DyAu2In (Fm-3m), (110) surface, 4.9 Å film | DFT-PBEsol | spin polarisation near the Fermi level: -79.19 % | largest local magnetic moment (spin contribution): 4.538 Bohr magnetons
Ra2ScWO6 (Fm-3m), neutral W-on-Sc antisite, 40-atom cell, from the pure elements | optPBE-vdW (remark: doubtful: it includes the strain energy of another functional's geometry) | formation energy E_f: 5.50 eV
SrIr2B2 (Fddd), Ga substituting for B, 1 in 12 | rev-vdW-DF2 (remark: doubtful: it includes the strain energy of another functional's geometry) | ΔE_sub: 0.89 eV
MgPb4S5 (C2/m), Au substituting for Pb (site 1 of 2), 1 in 12 | r²SCAN+rVV10 (remark: doubtful) | ΔE_sub: 2.14 eV
Ga3SiCP3 (Pm) | MS-B86bl | ΔH_f: -0.10 eV/atom
TaIr (Pmma), Ca replacing Ta (CaTa) (site 1 of 2), substitution level 1/12 | PET-OMat-S (machine-learned potential) | ΔE_sub: 1.91 eV
MgGa2Te4 (R-3m) | rVV10 | Hill shear modulus: 13.34 GPa | Hill-averaged Young's modulus: 34.70 GPa | single-crystal elastic constant C11: 54.65 GPa | single-crystal elastic constant C12: 27.16 GPa | single-crystal elastic constant C13: 12.93 GPa | single-crystal elastic constant C33: 49.29 GPa
ZrPd6Zn (P4/mmm), neutral O interstitial (O_i), 32-atom cell, μ_i = μ_i(pure element) | DFT (LDA) (remark: doubtful: it includes the strain energy of another functional's geometry) | formation energy E_f: -1.61 eV
Al4ZrTi2O12 (R-3) | DFT (r2SCAN) | ΔH_f: -3.39 eV/atom
Li4SeO5 (C2/c) | HSE12s | calculated band-gap energy: 5.34 eV
Sb3Se2 (R-3m), S replacing Se (SSe), substitution level 1/14 | r²SCAN+D3(BJ) | electronic DOS in a window of about ±0.4 eV centered on the Fermi energy: 0.490 states/eV per atom
SnPtGe (F-43m), neutral Ge vacancy (VGe), calculated in a cell of 24 atoms | DFT-PBEsol | electronic DOS in a window of about ±0.4 eV centered on the Fermi energy: 0.360 states/eV per atom
Co3C2Se2O10 (C2/m), neutral Co vacancy (VCo) (site 2 of 2), calculated in a cell of 34 atoms | DFT (r2SCAN) | calculated maximum gap around the Fermi energy: 0.412 eV | calculated energy gap between occupied and unoccupied states: 0.000 eV
Zr2CoRh2Ni3 (F222) | DFT-PBEsol | net spin moment: 0.21 μ_B/atom
LaZrPd2, (110) thin film, thickness: approx. 7 Å, indexing: ordered cell | DFT-PBEsol | work function Φ: 3.12 eV
AuSnSb2 (I-42d), neutral O interstitial (O_i), 32-atom cell, μ_i = μ_i(pure element) | DFT-PBEsol | formation energy E_f: -1.35 eV
PbCO2Cl (C2/m), B substituting for C, 1 in 8 | evGW@r²SCAN | calculated maximum gap around the Fermi energy: 3.594 eV | calculated energy gap between occupied and unoccupied states: 3.594 eV
HfPtSi2 (Pmn21), (010) surface, 11.4 Å film | r²SCAN+rVV10 | work function Φ: 4.03 eV
TaWO4 (Cm), sheet, 1 layer | optB88-vdW (remark: doubtful: it includes the strain energy of another functional's geometry) | ΔH_f: -2.30 eV/atom
Cu2Sb2Se5, neutral Sb vacancy (VSb) in a sheet, 36-atom cell, μ_i = μ_i(pure element) | PET-OMat-S (machine-learned potential) | formation energy E_f: 0.85 eV
Sr3Au2Ge2, (001) thin film, film thickness ~14 Å, plane indexed on the ordered lattice, Ba replacing the outermost Sr atoms | DFT-PBEsol | work function Φ: 2.51 eV
Ca2CoNiO2 (I-42m) | BLYP (remark: doubtful: it includes the strain energy of another functional's geometry) | ΔH_f: -1.52 eV/atom
Ti2FePdSb2 (I-42d) | DFT-PBEsol | ΔH_f: -0.64 eV/atom
Ti2Ga (I4/mmm) | DFT (r2SCAN) | cell length a: 3.186 Å | lattice parameter c: 9.559 Å